Calculated properties

compound  space group  method  remark  direction-averaged hole mass m_h (harmonic mean) [m_e]
HgCd2Se2Te  Cm, no. 8  DFT-r2SCAN  -  0.117
Al2GaInP2SbAs  Cm, no. 8  DFT-r2SCAN  doubtful  0.276
Sr8BiSb3O2  Amm2  PBEsol+D3(BJ)  -  0.236
In2MgTe4  Ama2, no. 40  MGGAC  -  0.621
Pt2SnSe6  P-31m, no. 162  r²SCAN+D3(BJ)  -  0.557
Rb2Cs2TeSe  Imma, no. 74  DFT-r2SCAN  doubtful  2.634
Cu2LiKCl4  I222, no. 23  DFT-r2SCAN  -  1.262
Mg2Cd2SSe3  Cm, no. 8  DFT-PBEsol  -  0.385